Calculated properties

With TASK on r2SCAN geometries, we obtain for 3C-SiC (F-43m) with Ga on 3.12% of the C sites (1.5×10²¹ cm⁻³) (periodic array of neutral dopants, at the undoped r2SCAN lattice, no spin-orbit coupling) (remark: not checked against measurements; the valence band edge is ill-defined) a calculated mean energy of the second-lowest majority-spin impurity band in the gap (above the valence band edge) of 0.94 eV, a calculated bottom of the second-lowest majority-spin impurity band in the gap (above the valence band edge) of 0.80 eV, a calculated top of the second-lowest majority-spin impurity band in the gap (above the valence band edge) of 1.12 eV, a filling of the second-lowest majority-spin impurity band in the gap of 100 %, a share on Ga of the second-lowest majority-spin impurity band in the gap of 29 % and a weight of the second-lowest majority-spin in-gap impurity band on the atoms neighboring Ga of 23 %.

Calculations on monoclinic β-Ga2O3 (C2/m) with 8.33% of the Ga atoms replaced by W (3.2×10²¹ cm⁻³) (neutral dopant in a periodic supercell, site coordinated by 6 O, undoped r2SCAN lattice parameters, C_s site symmetry, without SOC) with HSE06 on r2SCAN geometries (remark: not checked against measurements) yield a calculated mean energy of the second-lowest majority-spin impurity band in the gap (above the valence band edge) of 3.75 eV, a calculated bottom of the second-lowest majority-spin impurity band in the gap (above the valence band edge) of 3.62 eV, a calculated top of the second-lowest majority-spin impurity band in the gap (above the valence band edge) of 3.84 eV, a filling of the second-lowest majority-spin impurity band in the gap of 100 %, a share on W of the second-lowest majority-spin impurity band in the gap of 79 % and a weight of the second-lowest majority-spin in-gap impurity band on the atoms neighboring W of 14 %.

Calculations on Mo-doped SnO2 (P42/mnm, 2.08% of Sn sites substituted, 5.7×10²⁰ cm⁻³) (periodic neutral impurities, r2SCAN lattice of the undoped host, spin-orbit coupling neglected) with TASK on r2SCAN geometries (remark: not checked against measurements) yield a calculated mean energy of the second-lowest majority-spin impurity band in the gap (above the valence band edge) of 2.53 eV, a calculated bottom of the second-lowest majority-spin impurity band in the gap (above the valence band edge) of 2.53 eV, a calculated top of the second-lowest majority-spin impurity band in the gap (above the valence band edge) of 2.54 eV, a filling of the second-lowest majority-spin impurity band in the gap of 99 %, a share on Mo of the second-lowest majority-spin impurity band in the gap of 72 % and a weight of the second-lowest majority-spin in-gap impurity band on the atoms neighboring Mo of 19 %.